Formula  Space group  Theory  Result
PtS2  P21/c, monoclinic  r2SCAN+rVV10 shifted to the HSE06 gap  refractive index at long wavelengths 3.00; electronic permittivity 9.02; refractive index at 589 nm 3.32; birefringence at long wavelengths 0.824; birefringence at 589 nm 1.030; onset of direct absorption at 1 per μm 2.59 eV
C12H12BiBr3N2  P-1, triclinic  r2SCAN shifted to the HSE06 gap + SOC  refractive index at long wavelengths 1.92; electronic permittivity 3.68; refractive index at 589 nm 2.00; birefringence at long wavelengths 0.208; birefringence at 589 nm 0.225; Abbe number 14
CuLaS2SeSn  Cmcm, orthorhombic  r2SCAN shifted to the HSE06 gap  refractive index at long wavelengths 2.98; electronic permittivity 8.87; refractive index at 589 nm 3.46; birefringence at long wavelengths 0.335; birefringence at 589 nm 0.571; onset of direct absorption at 1 per μm 2.21 eV
Ra2NF  R-3m  r2SCAN+rVV10 shifted to the HSE06 gap  refractive index at long wavelengths 2.26; electronic permittivity 5.10; refractive index at 589 nm 2.50; birefringence at long wavelengths 0.001; birefringence at 589 nm 0.077; onset of direct absorption at 1 per μm 2.02 eV
CsTe2O6  R-3m  r2SCAN shifted to the HSE06 gap  refractive index at long wavelengths 2.33; electronic permittivity 5.41; refractive index at 589 nm 2.81; birefringence at long wavelengths 0.342; birefringence at 589 nm 0.024; onset of direct absorption at 1 per μm 1.55 eV
N2SeTh2  P63/mmc, hexagonal  r2SCAN shifted to the HSE06 gap  refractive index at long wavelengths 2.64; electronic permittivity 6.97; refractive index at 589 nm 2.79; birefringence at long wavelengths 0.039; birefringence at 589 nm 0.048; onset of direct absorption at 1 per μm 2.92 eV
Bi2S4Sr  Cmcm, orthorhombic  r2SCAN+rVV10 shifted to the HSE06 gap  refractive index at long wavelengths 3.18; electronic permittivity 10.1; refractive index at 589 nm 3.80; birefringence at long wavelengths 0.238; birefringence at 589 nm 0.628; onset of direct absorption at 1 per μm 1.80 eV
C12H16N2O3  P-1, triclinic  r2SCAN+rVV10 shifted to the HSE06 gap  refractive index at long wavelengths 1.67; electronic permittivity 2.80; refractive index at 589 nm 1.70; birefringence at long wavelengths 0.156; birefringence at 589 nm 0.176; Abbe number 35
Cs2P4SiZn3  C222, orthorhombic  r2SCAN shifted to the HSE06 gap  refractive index at long wavelengths 2.70; electronic permittivity 7.28; refractive index at 589 nm 2.96; birefringence at long wavelengths 0.277; birefringence at 589 nm 0.431; onset of direct absorption at 1 per μm 2.29 eV
double perovskite FeO6SbSr2  P21/c, monoclinic  r2SCAN+U shifted to the HSE06 gap  refractive index at long wavelengths 2.02; electronic permittivity 4.08; refractive index at 589 nm 2.08; birefringence at long wavelengths 0.016; birefringence at 589 nm 0.018; Abbe number 22
AgF6RbTi  P312, trigonal  r2SCAN shifted to the HSE06 gap  refractive index at long wavelengths 1.49; electronic permittivity 2.21; refractive index at 589 nm 1.50; birefringence at long wavelengths 0.030; birefringence at 589 nm 0.036; Abbe number 44
C15H16N2  P-1  r2SCAN+rVV10 shifted to the HSE06 gap  refractive index at long wavelengths 1.83; electronic permittivity 3.34; refractive index at 589 nm 1.90; birefringence at long wavelengths 0.444; birefringence at 589 nm 0.538; Abbe number 15
KZnGaCl4  P21/m  r2SCAN+rVV10 shifted to the HSE06 gap  refractive index at long wavelengths 1.82; electronic permittivity 3.32; refractive index at 589 nm 1.87; birefringence at long wavelengths 0.060; birefringence at 589 nm 0.068; Abbe number 26
NiO9P3  Pccn, orthorhombic  r2SCAN+U shifted to the HSE06 gap  refractive index at long wavelengths 1.98; electronic permittivity 3.93; refractive index at 589 nm 2.58; birefringence at long wavelengths 0.249; birefringence at 589 nm 0.463; onset of direct absorption at 1 per μm 2.26 eV
C6H10CoO6  C2/c  r2SCAN+U+rVV10 shifted to the HSE06 gap  refractive index at long wavelengths 1.68; electronic permittivity 2.81; refractive index at 589 nm 1.71; birefringence at long wavelengths 0.174; birefringence at 589 nm 0.208; Abbe number 23
Cu2La4MoO12Zn  C2/m, monoclinic  r2SCAN shifted to the HSE06 gap  refractive index at long wavelengths 1.98; electronic permittivity 3.93; refractive index at 589 nm 2.03; birefringence at long wavelengths 0.053; birefringence at 589 nm 0.073; Abbe number 24